Computed values

Q: What does DFT (PBEsol) give for intermetallic PdPt3Zn4 (P4/mmm)?
A: The computed band gap is 0.00 eV.

Task: estimate the HSE06 hybrid DFT result for B2O4Pt (C2/c).
Answer: computed band gap 0.94 eV

Task: estimate the HSE06 hybrid DFT result for chalcopyrite-ordered As2GaIn.
Answer: computed band gap 0.76 eV
In the lab, Ga0.5In0.5As (alloy, F-43m) shows a band gap of 0.72 eV (polycrystal, 300 K, direct, n = 5e16 to 2.5e18 cm-3, photoconductivity).

Q: What does GW (G₀W₀@PBEsol) give for PbS3SeZn2 (Cm) (lattice fixed to that of Zn2SnSeS3)?
A: The computed band gap is 1.33 eV.

Task: estimate the HSE12s result for Ag2GeTe4Zn (I-42m) (remark: doubtful).
Answer: computed band gap 0.46 eV

Q: What does HSE06 hybrid DFT give for GeSi7 (P-4m2) (ε_[001] = -4.5%, uniaxial)?
A: The computed band gap is 0.44 eV.

Task: estimate the HSE06 hybrid DFT result for GeMg2O4 (I-42m).
Answer: computed band gap 5.30 eV
As measured, GeMg2O4 (spinel, Fd-3m) has an optical gap of 5.1 eV (film, spectroscopic ellipsometry).

Task: estimate the LAK result for AsBa2Mg4P2Sb (I4mm).
Answer: computed band gap 1.38 eV

Q: What does r²SCAN+SOC give for OP2Zr2 (C2/m)?
A: The computed band gap is 0.00 eV.

Q: What does HSE06 hybrid DFT give for intermetallic BaMg3La2 (P4/mmm)?
A: The computed band gap is 0.00 eV.

Q: What does TM give for copper nickel tin oxide (Cu2NiSnO4) (P2/m)?
A: The computed band gap is 0.55 eV.

Q: What does HSE03 give for V2MoTi (Immm)?
A: The computed band gap is 0.00 eV.